free-standing Hf0.5Zr0.5O2 slab (parent phase: monoclinic P21/c, orientation: (100), cation layers: 6), Hf and Zr in alternate planes, with 2 NH3 taken up on each face per 27 Å² cell | HSE06 on r²SCAN+rVV10 geometries (remark: this method missed its lab check; sensitive to the arrangement of H; the k-mesh can miss a band edge) | IP (bulk VBM, average of both sides) 5.11 eV
t-HfO2 (001) slab in vacuum (P42/nmc, 6 cation layers), indexed on a 3.6 × 3.6 × 5.2 Å cell, at -1.5% biaxial strain, bare | HSE06 on r²SCAN+rVV10 geometries (remark: this method missed its lab check; the k-mesh can miss a band edge) | IP (bulk VBM, average of both sides) 9.05 eV
free-standing rs-ZnO(100) (bulk space group Fm-3m, thickness of 5 cation layers), bare | HSE06 on r²SCAN+rVV10 geometries (remark: not checked against measurements; the k-mesh can miss a band edge) | ionisation potential averaged over the two faces 5.84 eV | electron affinity averaged over both surfaces 3.38 eV | calculated E_gap (counting any surface states) 2.46 eV
unsupported (011) nanosheet comprising 8 cationic layers of antipolar Pbca-ZrO2, indexed on a 10.1 × 5.3 × 5.1 Å cell, with 6 H2O taken up on each face per 74 Å² cell | one-shot HSE06 on r²SCAN+rVV10 orbitals and geometries (remark: this method missed its lab check; sensitive to the arrangement of H; the k-mesh can miss a band edge) | IP (bulk VBM, average of both sides) 6.75 eV
free-standing θ-Al2O3(001) slab (C2/m) with 6 cation layers, indexed on a 11.8 × 2.9 × 5.6 Å cell, 2×1 cell, with 1 NH3 taken up on each face per 34 Å² cell | one-shot HSE06 on r²SCAN+rVV10 orbitals and geometries (remark: not checked against measurements; sensitive to the arrangement of H; the k-mesh can miss a band edge) | ionisation potential averaged over the two faces 7.47 eV | electron affinity averaged over both surfaces 2.07 eV | calculated E_gap (counting any surface states) 5.39 eV
free-standing TiO2(001) thin film (rutile, P42/mnm, 10 cation layers), 2×2 cell, with 2 × (O replaced by 2 F) on each face per 84 Å² cell | one-shot HSE06 on r²SCAN+rVV10 orbitals and geometries (remark: this method missed its lab check; the k-mesh can miss a band edge) | IP (bulk VBM, average of both sides) 8.27 eV
free-standing (100) film of 5 cation layers cut from body-centred tetragonal (P42/mnm) AlN, indexed on a 5.3 × 5.3 × 3.1 Å cell, bare | one-shot HSE06 on r²SCAN+rVV10 orbitals and geometries (remark: not checked against measurements; the k-mesh can miss a band edge) | ionisation potential averaged over the two faces 6.42 eV | electron affinity averaged over both surfaces 2.01 eV | calculated E_gap (counting any surface states) 4.41 eV